Computed values

We ran DFT-r2SCAN on HfPdAgCd (F-43m) and found that its electronic density of states near the Fermi level (within about 0.2 eV) is 0.594 states/eV per atom and its mean carrier speed at the Fermi energy is 5.006 10⁵ m/s.
When Nb₂CN (Pmma, orthorhombic) is calculated with PET-OMat-S (machine-learned potential), the formation energy from the elements is -0.77 eV/atom.